[GGA-PBEsol] EuMn2Sb2 [P-3m1] (remark: not the ground state): D_calc = 7.240 g cm⁻³, average nearest-neighbor distance = 2.693 Å, lattice parameter along the a axis = 4.218 Å, lattice parameter c = 7.523 Å, average distance from the Sb site to its 4 nearest neighbors = 2.603 Å
[r²SCAN] RbSnH [P21/m]: D_calc = 3.705 g cm⁻³, average nearest-neighbor distance = 2.146 Å, lattice parameter along the a axis = 5.668 Å, b-axis length = 4.682 Å, lattice parameter c = 7.476 Å, angle β between the conventional lattice vectors a and c = 112.0 deg